Calculated properties

1. HCHO adsorbed on Rh(111) precovered with 1.9 (Cp) per nm², 1.57 nm² cell: rev-vdW-DF2 (remark: this method missed its lab check on clean surfaces; the clean surface's cell may differ in width) change in adsorbate binding energy from the clean surface (positive = weakened, negative = strengthened) 0.00 eV
2. RuO₄ on the (0001) surface of ruthenium precovered with 5.9 CH₃ species per nm², 1.02 nm² cell: optB88-vdW//rev-vdW-DF2 (remark: the same calculation in rev-vdW-DF2 missed its lab check on clean surfaces; an adsorbed state may be short-lived; it may split as it lands; a ligand has nearly left the adsorbed molecule) change in adsorbate binding energy from the clean surface (positive = weakened, negative = strengthened) 0.70 eV